Calculated properties

According to r2SCAN, an O atom (bonded to 2 Ga and 1 Zn; 2.31 Å from the defect) at an O vacancy holding two H (charge 0; as two H on metals; the missing O was bonded to 3 Ga; nearest metals Ga at 1.7 Å, Ga at 1.9 Å, Ga at 2.0 Å, Ga at 3.2 Å and Zn at 3.2 Å) in amorphous ternary oxide containing gallium and zinc in a mole ratio of 5 to 1 (remark: such values missed their lab check; a learned potential made the glass; includes a lasting rearrangement of the glass) has a quadrupole coupling C_Q of ¹⁷O of 6.32 MHz and a field-gradient asymmetry η of 0.33.
At the HSE06 on r2SCAN geometries level, an O atom (bonded to 4 In; 3.26 Å from the defect) at an O vacancy holding two H (charge +2; as one H on metal and a hydroxyl; the missing O was bonded to 4 In; nearest metals In at 2.1 Å, In at 2.5 Å, In at 2.6 Å, In at 3.1 Å and In at 3.7 Å) in amorphous multicomponent oxide with In, Ga and Zn cations in a mole ratio of 3:1:1 (remark: such values missed their lab check; a learned potential made the glass; the sign means little, as η is near 1) shows a quadrupole coupling C_Q of ¹⁷O of 1.81 MHz.